First-principles data

At the DFT (r2SCAN) level, monoclinic ordered PbSi₀.₅Ge₁.₅ in #8 shows a density of states within about 0.2 eV of the Fermi level of 0.082 states/eV per atom. According to OFR2, trigonal MoSiN₂ in #156 (using the MoAlN₂ cell parameters) has a density of states within about 0.2 eV of the Fermi level of 0.176 states/eV per atom and a mean Fermi velocity of 1.294 10⁵ m/s.